Formula & Space group & Case & Functional & Result \\
\hline
ScHfAu4 & C2/m, no. 12 & (11-2) slab & DFT (PBEsol) & surface energy per unit area 1.4 J/m2 \\
VRu2Rh8Ir & I4/mmm, no. 139 & - & r2SCAN meta-GGA & mean interband contribution to Im ε between 800 and 2500 nm 113.4; volume-normalized absorption cross-section of a small spherical particle in water, averaged over λ = 700–1350 nm 1.6 μm² per μm³; volume-normalized absorption cross-section of a small spherical particle in water, averaged over λ = 400–700 nm 6.1 μm² per μm³ \\
monoclinic NiP2 & - & - & r2SCAN meta-GGA & bulk modulus B0 120 GPa \\
Sm9Ga4 & I4/m, no. 87 & - & r2SCAN meta-GGA & Drude plasma frequency calculated with r2SCAN 1.84 eV; r2SCAN square-wire resistivity ρ (w = 8 nm, T = 300 K) 215.4 uOhm cm; phonon-limited resistivity at 77 K from the Ziman formula (r2SCAN) 48.44 uOhm cm; r2SCAN Drude scattering time τ at 300 K 6.5 fs; r2SCAN relative temperature coefficient of the electron-phonon resistivity, d(ln ρ)/dT, at 300 K 0.342 % per K; resistivity anisotropy ρ_max/ρ_min 1.89 \\
Rb2K4O & I4/mmm, no. 139 & - & r2SCAN meta-GGA & enthalpy of formation -0.5 eV per atom \\
Cu3Zn2Ga & P2/c, no. 13 & - & r²SCAN, from the Fermi surface & directionally averaged Drude plasma energy 8.13 eV \\
Ti4TaNb2C2N5 & R-3m & - & r2SCAN meta-GGA & bulk modulus B0 304 GPa \\
Rb3Ba4AgHf4Nb4O24 & P-43m & - & HSE06 hybrid DFT & computed band gap 3.8 eV \\
Ta2ZnAl5 & P4/mmm, no. 123 & (001) slab & r2SCAN meta-GGA & surface energy per unit area 2.1 J/m2 \\
K5Li2Te2 & P4/nmm, no. 129 & compare: mixture & DFT (PBEsol) & volume V from the PBE functional revised for solids (PBEsol) 42.82 Å3/atom; energy of formation ΔEf (GGA-PBEsol) -0.702 eV per atom \\
AgZnAuSiTe4 & I-4, no. 82 & - & HSE06 hybrid DFT & mean atomic volume 30 Å3/atom \\
Hf2ZrTi2N5 & I4/mmm, no. 139 & - & r2SCAN meta-GGA & enthalpy of formation -1.9 eV per atom \\